Relaxed structures from a DFT study of N on O's site next to W on Hf's site in HfZrO4 (Pc)

They can include metastable forms and reference structures, such as a clean host or a free molecule. Learned potentials proposed many of the starting structures, and made any amorphous part.

A periodic cell (Hf23NO95WZr24, charge -1, net moment 2 μB), relaxed in DD-r2SCAN (20.5% exact exchange):
144
Lattice="-5.2573 -10.0683 5.0593 -5.2122 5.0342 -10.1186 5.2723 -5.0342 -10.1186" pbc="T T T"
Zr -0.117 -1.179 -17.708
O -1.35 -4.85 -16.44
O -1.357 0.192 -16.428
O -0.675 -2.183 -15.898
Hf -2.396 -6.205 -15.162
Hf 0.219 -3.869 -15.193
Hf -2.397 -1.174 -15.169
O -3.787 -5.221 -13.912
O -1.163 -4.834 -13.917
O -3.778 -0.184 -13.913
O -1.153 0.173 -13.901
O -4.527 -7.912 -13.357
O -1.911 -7.203 -13.371
O -4.513 -2.872 -13.361
O 0.742 -2.845 -13.435
O -1.894 -2.163 -13.359
Zr -2.738 -8.879 -12.632
Zr -5.362 -6.216 -12.643
Zr -0.076 -6.164 -12.596
Zr -2.728 -3.862 -12.639
Zr 2.453 -3.895 -12.61
Zr -0.104 -1.217 -12.613
Zr -2.73 1.169 -12.635
O -4.003 -10.259 -11.368
O -1.377 -9.898 -11.368
O -3.992 -5.224 -11.373
O -1.379 -4.852 -11.371
O 3.927 -4.823 -11.381
O -3.989 -0.187 -11.379
O -1.368 0.166 -11.361
N 1.264 -5.185 -11.34
O 1.898 -2.785 -10.861
O -3.315 -7.886 -10.821
O -5.931 -7.217 -10.822
O -0.706 -7.241 -10.813
O -3.318 -2.857 -10.823
O -5.931 -2.183 -10.826
O -0.693 -2.231 -10.821
O -3.304 2.18 -10.827
Hf -2.426 -11.255 -10.094
Hf -5.04 -8.905 -10.107
Hf 0.2 -8.901 -10.111
Hf -2.409 -6.2 -10.118
Hf 2.796 -6.17 -10.146
Hf -5.041 -3.867 -10.117
W 0.252 -3.905 -10.099
Hf -2.405 -1.197 -10.112
Hf -5.045 1.175 -10.125
O -1.182 -9.869 -8.851
O -3.804 -5.22 -8.856
O -6.423 -4.849 -8.854
O -1.182 -4.817 -8.872
O 4.044 -4.837 -8.862
O -3.802 -0.188 -8.87
O -6.425 0.189 -8.863
O -1.17 0.179 -8.855
O -3.794 -10.242 -8.85
O 1.415 -5.236 -8.817
O 0.735 -2.868 -8.381
O -1.901 -12.216 -8.292
O -4.529 -7.899 -8.301
O 0.699 -7.915 -8.291
O -7.148 -7.202 -8.311
O -1.915 -7.172 -8.29
O 3.319 -7.186 -8.289
O -4.528 -2.872 -8.309
O -7.149 -2.162 -8.311
O -1.912 -2.149 -8.284
O -4.534 2.163 -8.317
Zr -0.148 -11.253 -7.58
Zr -2.755 -8.882 -7.582
Zr 2.481 -8.882 -7.584
Zr -5.374 -6.208 -7.582
Zr -0.138 -6.203 -7.589
Zr -7.995 -3.854 -7.582
Zr -2.755 -3.856 -7.588
Zr 2.487 -3.858 -7.587
Zr -5.379 -1.176 -7.593
Zr -0.125 -1.188 -7.593
Zr -2.756 1.173 -7.597
O 1.237 -10.253 -6.31
O -4.01 -10.226 -6.314
O -1.386 -9.873 -6.31
O -9.226 -5.229 -6.316
O -4.004 -5.216 -6.311
O 1.238 -5.219 -6.302
O -6.619 -4.844 -6.311
O -1.382 -4.846 -6.319
O -3.997 -0.192 -6.337
O -1.377 0.187 -6.324
O -3.323 -7.876 -5.759
O 1.923 -7.888 -5.757
O -5.948 -7.219 -5.776
O -0.698 -7.209 -5.757
O -8.563 -2.851 -5.769
O -3.317 -2.855 -5.763
O 1.909 -2.842 -5.792
O -5.94 -2.181 -5.775
O -0.692 -2.188 -5.781
O -3.318 2.179 -5.796
O -0.697 -12.235 -5.745
Hf 0.192 -13.932 -5.06
Hf -2.44 -11.233 -5.055
Hf -5.057 -8.892 -5.053
Hf 0.189 -8.898 -5.054
Hf -7.676 -6.199 -5.056
Hf -2.432 -6.199 -5.053
Hf -2.427 -1.167 -5.066
Hf -5.051 -3.851 -5.04
Hf 0.19 -3.866 -5.05
O -3.814 -10.246 -3.794
O -1.193 -9.872 -3.788
O -9.062 -5.218 -3.797
O -3.814 -5.219 -3.793
O -6.436 -4.853 -3.795
O -1.19 -4.848 -3.798
O -3.82 -0.189 -3.836
O -1.193 0.172 -3.806
O -7.162 -7.204 -3.257
O 0.71 -2.872 -3.252
O -1.918 -2.164 -3.254
O -1.929 -12.222 -3.24
O -4.545 -7.904 -3.242
O -1.927 -7.191 -3.24
O -4.542 -2.871 -3.232
Zr -2.77 -8.885 -2.52
Zr -5.398 -6.212 -2.518
Zr -0.146 -6.215 -2.523
Zr -2.777 -3.845 -2.516
Zr -0.146 -1.175 -2.525
O -4.021 -10.256 -1.256
O -1.4 -9.882 -1.25
O -4.022 -5.232 -1.254
O -1.397 -4.853 -1.259
O -3.336 -7.891 -0.702
O -5.956 -7.22 -0.703
O -3.325 -2.883 -0.685
O -0.723 -2.181 -0.725
Hf -2.448 -11.242 0.002
Hf -5.075 -8.902 0.008
Hf -2.454 -6.201 0.002
O -3.826 -10.255 1.261
O -3.834 -5.229 1.266
O -4.558 -7.914 1.82

A periodic cell (Hf23NO95WZr24, net moment 1 μB), relaxed in r2SCAN:
144
Lattice="-5.2808 -10.1022 5.078 -5.2348 5.0511 -10.1561 5.2962 -5.0511 -10.1561" pbc="T T T"
Zr -0.096 -1.182 -17.794
O -1.53 -5.032 -16.614
O -1.356 0.126 -16.477
N -0.643 -2.375 -15.866
Hf -2.432 -6.224 -15.24
W 0.328 -3.683 -15.159
Hf -2.438 -1.187 -15.207
O -1.098 -4.814 -14.071
O -3.786 -5.227 -13.962
O -3.807 -0.189 -13.96
O -1.173 0.196 -13.96
O -4.522 -7.925 -13.42
O -1.893 -7.185 -13.397
O -4.539 -2.879 -13.414
O 0.721 -2.9 -13.365
O -1.934 -2.127 -13.349
Zr -2.739 -8.899 -12.691
Zr -5.381 -6.232 -12.685
Zr -0.101 -6.193 -12.732
Zr -2.746 -3.859 -12.699
Zr 2.561 -3.871 -12.654
Zr -0.135 -1.157 -12.668
Zr -2.752 1.184 -12.687
O -4.003 -10.325 -11.402
O -1.365 -9.896 -11.411
O -4.005 -5.242 -11.41
O 1.267 -5.243 -11.396
O -1.363 -4.854 -11.45
O 3.902 -4.874 -11.395
O -4.006 -0.195 -11.398
O -1.375 0.194 -11.402
O -3.32 -7.924 -10.86
O -5.958 -7.268 -10.874
O -0.682 -7.228 -10.876
O -3.315 -2.87 -10.852
O 1.943 -2.857 -10.858
O -5.957 -2.2 -10.888
O -3.314 2.191 -10.868
O -0.683 -2.179 -10.839
Hf -5.059 -8.942 -10.15
Hf 0.206 -8.908 -10.158
Hf -2.419 -6.222 -10.172
Hf 0.211 -3.875 -10.153
Hf -5.057 1.171 -10.152
Hf -2.4 -11.239 -10.136
Hf 2.837 -6.234 -10.142
Hf -5.061 -3.871 -10.145
Hf -2.432 -1.179 -10.145
O -3.817 -10.298 -8.875
O -1.181 -9.905 -8.885
O -3.811 -5.249 -8.89
O 1.459 -5.236 -8.878
O -6.437 -4.88 -8.888
O -1.184 -4.861 -8.909
O 4.091 -4.856 -8.88
O -3.81 -0.2 -8.853
O -6.437 0.192 -8.915
O -1.186 0.197 -8.875
O -7.173 -2.197 -8.382
O -4.527 2.186 -8.356
O -1.923 -12.261 -8.325
O -4.562 -7.943 -8.337
O 0.7 -7.923 -8.348
O -7.184 -7.222 -8.331
O -1.928 -7.214 -8.346
O 3.357 -7.218 -8.326
O -4.56 -2.885 -8.336
O 0.717 -2.889 -8.324
O -1.915 -2.166 -8.331
Zr -0.136 -11.284 -7.607
Zr -2.772 -8.908 -7.604
Zr 2.487 -8.929 -7.611
Zr -5.395 -6.236 -7.608
Zr -0.14 -6.227 -7.621
Zr -8.022 -3.868 -7.616
Zr -2.781 -3.862 -7.625
Zr 2.504 -3.873 -7.598
Zr -5.428 -1.167 -7.58
Zr -0.137 -1.187 -7.603
Zr -2.771 1.178 -7.607
O -4.036 -10.284 -6.32
O 1.163 -10.272 -6.32
O -1.423 -9.914 -6.326
O -9.286 -5.244 -6.326
O -4.023 -5.227 -6.333
O 1.235 -5.243 -6.327
O -6.66 -4.873 -6.332
O -1.397 -4.851 -6.344
O -4.13 -0.079 -6.271
O -1.415 0.173 -6.325
O -0.72 -12.305 -5.787
O -3.349 -7.899 -5.789
O 1.918 -7.909 -5.781
O -5.969 -7.238 -5.771
O -0.716 -7.238 -5.802
O -8.615 -2.856 -5.805
O 1.935 -2.871 -5.777
O -3.35 -2.821 -5.809
O -5.984 -2.224 -5.783
O -0.701 -2.186 -5.773
O -3.252 2.158 -5.704
Hf 0.196 -13.976 -5.076
Hf -2.45 -11.274 -5.066
Hf -5.08 -8.923 -5.061
Hf 0.166 -8.918 -5.07
Hf -7.71 -6.227 -5.07
Hf -2.446 -6.216 -5.082
Hf -5.078 -3.874 -5.075
Hf 0.182 -3.876 -5.079
Hf -2.451 -1.169 -5.051
O -3.829 -10.288 -3.798
O -1.194 -9.92 -3.802
O -9.091 -5.229 -3.803
O -3.827 -5.238 -3.808
O -6.462 -4.852 -3.805
O -1.201 -4.861 -3.818
O -3.776 -0.169 -3.768
O -1.169 0.189 -3.795
O -1.933 -12.275 -3.251
O -4.568 -7.932 -3.25
O -1.934 -7.223 -3.274
O -4.554 -2.864 -3.269
O 0.7 -2.89 -3.256
O -1.923 -2.169 -3.257
O -7.205 -7.214 -3.237
Zr -2.781 -8.915 -2.524
Zr -5.411 -6.229 -2.53
Zr -0.154 -6.232 -2.535
Zr -2.781 -3.868 -2.535
Zr -0.133 -1.19 -2.529
O -1.408 -9.925 -1.251
O -4.038 -5.231 -1.257
O -1.403 -4.864 -1.269
O -4.046 -10.291 -1.247
O -3.353 -7.909 -0.712
O -5.974 -7.23 -0.701
O -3.342 -2.864 -0.702
O -0.715 -2.196 -0.702
Hf -2.456 -11.282 0.007
Hf -5.09 -8.922 0.009
Hf -2.453 -6.222 0
O -3.831 -10.292 1.273
O -3.845 -5.246 1.27
O -4.582 -7.936 1.82

A periodic cell (Hf23NO95WZr24, charge -1, net moment 2 μB), relaxed in r2SCAN:
144
Lattice="-5.2808 -10.1022 5.078 -5.2348 5.0511 -10.1561 5.2962 -5.0511 -10.1561" pbc="T T T"
Zr -0.116 -1.183 -17.776
O -1.359 -4.866 -16.497
O -1.365 0.194 -16.485
O -0.678 -2.194 -15.956
Hf 0.221 -3.882 -15.253
Hf -2.404 -6.227 -15.221
Hf -2.405 -1.178 -15.227
O -3.798 -5.241 -13.964
O -1.162 -4.848 -13.968
O -3.788 -0.187 -13.964
O -1.152 0.176 -13.951
O 0.743 -2.857 -13.487
O -4.55 -7.941 -13.409
O -1.922 -7.224 -13.42
O -4.537 -2.883 -13.411
O -1.905 -2.169 -13.41
Zr -2.749 -8.909 -12.682
Zr -5.384 -6.237 -12.693
Zr -2.739 -3.875 -12.69
Zr 2.466 -3.908 -12.661
Zr -0.102 -1.221 -12.662
Zr -2.74 1.172 -12.684
Zr -0.074 -6.185 -12.645
O -4.024 -10.294 -11.407
O -1.386 -9.93 -11.407
O -4.012 -5.242 -11.412
N 1.267 -5.201 -11.374
O -1.387 -4.867 -11.41
O 3.941 -4.839 -11.421
O -4.01 -0.188 -11.418
O -1.376 0.164 -11.398
O -3.33 -7.91 -10.859
O -5.958 -7.244 -10.861
O -3.332 -2.865 -10.861
O 1.908 -2.792 -10.901
O -5.957 -2.194 -10.864
O -0.693 -2.244 -10.855
O -3.319 2.19 -10.865
O -0.709 -7.267 -10.85
Hf 0.203 -8.93 -10.15
Hf -2.419 -6.222 -10.158
Hf 2.813 -6.19 -10.186
Hf -5.062 -3.88 -10.158
Hf -5.066 1.179 -10.165
Hf -2.435 -11.293 -10.134
Hf -5.061 -8.936 -10.147
W 0.256 -3.917 -10.139
Hf -2.414 -1.202 -10.15
O -3.805 -10.278 -8.883
O -1.182 -9.899 -8.883
O -3.816 -5.241 -8.888
O -6.446 -4.862 -8.886
O 4.067 -4.851 -8.895
O -1.183 -4.827 -8.905
O -3.813 -0.192 -8.903
O -6.448 0.193 -8.895
O -1.169 0.182 -8.885
O 1.425 -5.26 -8.847
O 0.735 -2.881 -8.419
O -1.914 -12.255 -8.323
O -4.552 -7.927 -8.334
O 0.699 -7.945 -8.321
O -7.184 -7.225 -8.343
O -1.926 -7.193 -8.322
O 3.33 -7.208 -8.321
O -4.551 -2.884 -8.341
O -7.184 -2.167 -8.342
O -1.924 -2.154 -8.315
O -4.558 2.168 -8.348
Zr -0.147 -11.291 -7.611
Zr -2.766 -8.912 -7.613
Zr 2.493 -8.912 -7.614
Zr -5.396 -6.229 -7.613
Zr -0.138 -6.224 -7.621
Zr -8.029 -3.867 -7.613
Zr -2.766 -3.869 -7.618
Zr 2.499 -3.87 -7.618
Zr -5.401 -1.18 -7.624
Zr -0.124 -1.194 -7.623
Zr -2.767 1.176 -7.628
O -4.018 -0.194 -6.356
O -4.03 -10.26 -6.335
O 1.24 -10.289 -6.33
O -1.394 -9.904 -6.33
O -9.27 -5.247 -6.336
O -4.025 -5.234 -6.33
O 1.24 -5.237 -6.321
O -6.652 -4.86 -6.331
O -1.391 -4.862 -6.339
O -1.386 0.188 -6.344
O -0.701 -12.28 -5.765
O -3.338 -7.899 -5.778
O 1.931 -7.912 -5.776
O -5.975 -7.248 -5.796
O -0.701 -7.236 -5.776
O -8.601 -2.858 -5.788
O -3.332 -2.862 -5.781
O 1.917 -2.848 -5.814
O -5.966 -2.191 -5.794
O -0.696 -2.198 -5.8
O -3.333 2.189 -5.815
Hf 0.194 -13.978 -5.082
Hf -2.449 -11.27 -5.077
Hf -5.078 -8.922 -5.073
Hf 0.191 -8.928 -5.076
Hf -7.709 -6.22 -5.077
Hf -2.441 -6.22 -5.074
Hf -5.072 -3.863 -5.061
Hf 0.192 -3.88 -5.071
Hf -2.436 -1.171 -5.087
O -3.825 -10.283 -3.808
O -1.193 -9.902 -3.802
O -9.097 -5.238 -3.811
O -3.825 -5.238 -3.806
O -6.46 -4.867 -3.809
O -1.19 -4.861 -3.811
O -3.833 -0.194 -3.848
O -1.194 0.175 -3.82
O -1.94 -12.262 -3.255
O -4.569 -7.932 -3.255
O -7.198 -7.225 -3.27
O -1.939 -7.213 -3.252
O 0.71 -2.884 -3.265
O -1.93 -2.168 -3.266
O -4.566 -2.882 -3.245
Zr -2.781 -8.915 -2.532
Zr -5.42 -6.232 -2.53
Zr -0.146 -6.236 -2.535
Zr -2.789 -3.857 -2.528
Zr -0.144 -1.179 -2.538
O -4.042 -10.291 -1.258
O -1.409 -9.915 -1.252
O -4.043 -5.249 -1.255
O -1.407 -4.869 -1.26
O -3.351 -7.914 -0.702
O -5.983 -7.246 -0.703
O -3.341 -2.887 -0.687
O -0.727 -2.192 -0.727
Hf -2.458 -11.28 -0.001
Hf -5.097 -8.932 0.005
Hf -2.463 -6.222 -0.001
O -3.838 -10.292 1.266
O -3.846 -5.249 1.271
O -4.582 -7.943 1.826
